When CsRb₃Pt₂Bi₂Sb₂ [Cm, #8] (2 + 2 superlattice) is calculated with PET-OMat-S (machine-learned potential), the formation energy is -0.38 eV per atom.
We ran DD-r2SCANH on BiSeCl [P6₃mc, #186] and found that its theoretical band gap is 2.15 eV.
We ran r²SCAN on RhLiZnGa [Pm, #6] (1 + 1 superlattice) and found that its density is 7.427 g/cm³, its mean distance to the nearest neighbour is 2.477 Å, its lattice constant a is 4.937 Å, its lattice constant b is 4.201 Å, its lattice constant c is 5.320 Å and its β of the conventional cell is 96.94 °.
We ran r²SCAN on Ti2W4MnCo [P-4m2] (1 + 1 superlattice) and found that its density of states within about 0.4 eV of the Fermi level is 0.649 states/eV per atom, its spin polarisation near the Fermi level is 19.26 % and its largest spin moment on one atom is 1.436 μB.
We ran rev-vdW-DF2 on BaAt₂ [P-3m1, #164] and found that its theoretical band gap is 2.84 eV.
We ran r²SCAN on Ti2CdAu [P21/m] (2 + 2 superlattice) and found that its theoretical band gap is 0.00 eV.
When NbMoAs₂ [Imm2, #44] (1 + 1 superlattice) is calculated with HSE, the volume is 16.5 Å³ per atom.
We ran r2SCAN+SOC on ZrPtSi2 [Cmcm] and found that its density of states within about 0.4 eV of the Fermi level is 0.231 states/eV per atom.
When YbPtSb [F-43m] is calculated with r²SCAN (remark: doubtful), the density of states within about 0.4 eV of the Fermi level is 5.446 states/eV per atom, the shear modulus (Hill average) is 37.99 GPa, the Young's modulus (Hill average) is 100.6 GPa, the elastic constant C44 is 35.59 GPa, the Poisson's ratio (Hill average) is 0.324 and the longitudinal speed of sound in a polycrystal is 3.566 km/s.
In the lab, KTa0.5Nb0.5O3 (alloy) shows a refractive index of 2.275 (film, at 488 nm). When K₂TaNbO₆ [R3m, #160] (1 + 1 superlattice) is calculated with GGA-PBEsol (remark: doubtful: two programs disagree under PBEsol), the reflectance at 589 nm is 20.61 %, the refractive index at 193 nm is 1.126 and the extinction coefficient at 193 nm is 0.685.
As measured, Ni2Al3 (hexagonal, P-3m1) has a formation enthalpy of -282.4 kJ/mol, or -0.5854 eV/atom (298 K). We ran GGA-PBEsol on Ni₂Al₃ [I4/mmm, #139] and found that its formation energy is -0.52 eV per atom.
We ran SCAN on IrAl5 [P4/mmm] and found that its density of states within about 0.4 eV of the Fermi level is 0.321 states/eV per atom.
When SrZrN₂ [R-3m, #166] is calculated with DFT-LDA (remark: doubtful: it includes the strain energy of another functional's geometry), the formation energy is -1.70 eV per atom.
We ran r2SCAN+D3(BJ)-ATM on ZrTiNb4Cd2 [Pmmm] (2 + 2 superlattice) and found that its formation energy is 0.10 eV per atom.
We ran r²SCAN on Hf2NiCu3Al2 [P3m1] and found that its volume is 14.7 Å³ per atom.
We ran r²SCAN on BaSrZr2As4 [P-3m1] (2 + 2 superlattice) and found that its formation energy is -1.35 eV per atom.
When Hf₂Zr₂FeCoNi₂ [Amm2, #38] (1 + 1 superlattice) is calculated with HSE (remark: doubtful: it includes the strain energy of another functional's geometry), the formation energy is -0.12 eV per atom.
When Sr₂Fe₂BiAsN [Cm, #8] (1 + 1 superlattice) is calculated with PET-OMat-S (machine-learned potential) (remark: not the ground state), the volume is 21.0 Å³ per atom.
When Cr₃Co [Pm-3n, #223] is calculated with r²SCAN, the density is 8.044 g/cm³, the mean distance to the nearest neighbour is 2.296 Å, the lattice constant a is 4.460 Å and the mean distance from Co to its 12 nearest neighbours is 2.493 Å.
We ran r²SCAN on BaSrS6 [Pc] (2 + 2 superlattice) and found that its electron effective mass is 0.92 electron masses.
In experiments on NbO2 (P42/mnm), the formation enthalpy is -797 kJ/mol (rutile type). We ran r²SCAN on rutile NbO₂ and found that its formation energy is -2.80 eV per atom.
When a sheet of SnAt2 (two layers, turned 180°, At over Sn) is calculated with MGGAC, the electron affinity is 3.60 eV.
When LuScMn₂Ru₂Si₂Ge₂ [C222, #21] (1 + 1 superlattice) is calculated with r²SCAN, the density of states within about 0.4 eV of the Fermi level is 0.365 states/eV per atom, the spin polarisation near the Fermi level is 11.84 % and the largest spin moment on one atom is 3.170 μB.
When CaPd₂SiP [I4mm, #107] is calculated with MN15-L, the density of states within about 0.4 eV of the Fermi level is 0.389 states/eV per atom.